Simulation summary

Al1 Cu1 Sb2 Zn1 (Pmmm, No. 47) was studied in r2SCAN meta-GGA, where its energy of formation equals 0.3 eV per atom. Within DFT (PBEsol), ordered Sc0.5Ga0.5N (P3m1, No. 156) is found to have an energy of formation of -1.1 eV per atom. SrPbSn2O6 (Pmn21) was studied in r2SCAN meta-GGA, where its energy of formation equals -2.0 eV per atom. Co4 Ir2 Ta1 W1 (Amm2, No. 38) was studied in PW91 (remark: doubtful: it includes the strain energy of another functional's geometry), where its energy of formation equals -0.3 eV per atom. Within MACE-MPA-0 (machine-learned potential), Mg2ZnO3 (P63mc) is found to have an energy of formation of -2.4 eV per atom. Measurements on ZrO2 (baddeleyite, P21/c) find a formation enthalpy of -1100.6 kJ/mol (298 K). Within DFT (PBE), ZrO2 (Pca21) (remark: doubtful: it includes the strain energy of another functional's geometry) is found to have an energy of formation of -3.4 eV per atom. Ni1 Si4 Ti1 (F222, No. 22) was studied in LAK (remark: doubtful: it includes the strain energy of another functional's geometry), where its energy of formation equals 0.0 eV per atom. Cr1 N3 Nb2 (Immm, No. 71) was studied in WC (remark: doubtful: it includes the strain energy of another functional's geometry), where its energy of formation equals -1.0 eV per atom. ordered HgS0.5Se0.5 (R3m, No. 160) was studied in DFT-LDA, where its energy of formation equals -0.3 eV per atom. Al2 Ca1 Fe2 O7 (R-3c, No. 167) was studied in PBE+U, where its energy of formation equals -2.5 eV per atom. Within DFT (PBEsol), Ga2 In1 O6 Y1 (R3, No. 146) is found to have an energy of formation of -2.3 eV per atom. Within r2SCAN meta-GGA, MoReSSe3 (P3m1) (remark: doubtful: it includes the strain energy of another functional's geometry) is found to have an energy of formation of -0.5 eV per atom. double perovskite Sr2NiTeO6 (C2/m, No. 12) was studied in DFT (PBE) (remark: doubtful: it includes the strain energy of another functional's geometry), where its energy of formation equals -1.8 eV per atom. Within DFT (PBE), Ge2 Zn3 (P4/mbm, No. 127) is found to have an energy of formation of 0.2 eV per atom. Within r2SCAN meta-GGA, ordered Hg0.75Zn0.25 (I4/mmm, No. 139) (remark: doubtful: it includes the strain energy of another functional's geometry) is found to have an energy of formation of 0.2 eV per atom. Within DFT (PBEsol), chalcopyrite lithium selenoindate is found to have an energy of formation of -0.8 eV per atom. Within DFT-LDA, K1 Mo2 O4 (Fd-3m, No. 227) (remark: not the ground state; doubtful: it includes the strain energy of another functional's geometry) is found to have an energy of formation of -1.7 eV per atom. CsSrAl7Ge (P4mm) was studied in rSCAN (remark: doubtful: it includes the strain energy of another functional's geometry), where its energy of formation equals -0.1 eV per atom. Within optB88-vdW, Mo1 P3 Ta1 W1 (Amm2, No. 38) is found to have an energy of formation of -0.6 eV per atom. Within DFT-LDA, TaTiN2 (P-6) (remark: doubtful: it includes the strain energy of another functional's geometry) is found to have an energy of formation of -1.7 eV per atom. FeGeSi (Fmmm) was studied in MACE-MPA-0 (machine-learned potential), where its energy of formation equals -0.1 eV per atom. Within DFT (PBE), Co2 Rh1 (P-3m1, No. 164) is found to have an energy of formation of 0.1 eV per atom. Pb3 S5 Sn2 (C2/m, No. 12) was studied in SCAN, where its energy of formation equals -0.5 eV per atom. Within SCAN, Nb1 Si6 Ta2 (C222, No. 21) (remark: doubtful: it includes the strain energy of another functional's geometry) is found to have an energy of formation of -0.5 eV per atom.